According to MACE-MPA-0 (machine-learned potential), Ni₂AgAl₃ (space group #123) (remark: without LO-TO splitting) has a top zone-centre optical mode of 321 1/cm.

At the LDA level, the (0 0 1) K₂TlBr₃ surface (space group #71) (7.0 Å thick) shows an ionization potential of 5.10 eV.

At the PBEsol level, Sr₂ZnSeO₆ (space group #225) shows a mean atomic volume of 11.6 Å³/atom.

At the PET-OMat-S (machine-learned potential) level, an In-for-Au substitution (In(Au)) in AuCu₂Zn (space group #139) (site fraction 1/8) shows an energy of substitution of 0.57 eV.